With SevenNet-0 (machine-learned potential), we obtain for HfVTi$_{2}$O$_{8}$ (No. 65) (-0.8% uniaxial strain along [100]) a total energy per atom referenced to zero strain of 0.720 meV per atom and a uniaxial stress σ (positive in tension) of -2.582 GPa.